With r2SCAN+rVV10, we obtain for EuLu2Te4 (space group P2/m) a saturation magnetization of 0.34 T and a degree of spin polarisation at the Fermi energy of 94 %.